With LAK on r2SCAN geometries, we obtain for an O atom (bonded to 1 Ga and 3 Zn at 1.85 to 2.07 Å) in amorphous Ga-Zn-O with Ga:Zn = 1:1 (defect-free, quenched sample 8) (remark: such values missed their lab check; a learned potential made the glass) a C_Q(¹⁷O) of 2.33 MHz.

Calculations on HfS2 (P-3m1) with Re on 4.17% of the Hf sites (6.2×10²⁰ cm⁻³) (bulk layered crystal, periodic array of neutral dopants, at the undoped r2SCAN+rVV10 lattice, no spin-orbit coupling) with LAK on r2SCAN+rVV10 geometries (remark: not checked against measurements) yield a conduction electron group velocity as a fraction of the undoped band's at the filling level for one electron per dopant atom, corrected for folding by the dopant superlattice of 0.93, an unfolded conduction-band spectral weight at the Fermi level expected for one electron per dopant of 77 %, a Re-projected weight of the conduction band at the E$_F$ expected for one electron per dopant of 12 % and a contribution of the replaced host atom to the conduction band before doping, at the Fermi level for one electron per dopant of 3.4 %.

Calculations on a cluster of 2 Zn atoms on the bare GaAs(110) surface (lowest flat-lying form) with r2SCAN+rVV10 yield a min. d(Zn–Zn), intracluster of 2.90 Å, a d$_{min}$(Ga_surf) of 2.48 Å, a sum of the Bader charges of the cluster atoms of 0.41 e, a m$_s$ of the cluster (Hirshfeld, net) of 0.0 μB and a binding energy of the cluster to the surface, relative to the free cluster in the same frozen geometry (positive if bound) of 1.85 eV.

Calculations on Ti on Hf's site next to interstitial H in monoclinic HfO2 (space group P21/c) (net spin 0 μB at charge +1 and 1 μB at charge 0, in a metastable form at charge +1) with HISS (remark: such values missed their lab check) yield a vertical PL energy, conduction band electron captured by the defect at q = +1 of 1.97 eV and a vertical absorption energy for exciting an electron from the defect at charge 0 to the conduction band of 4.24 eV.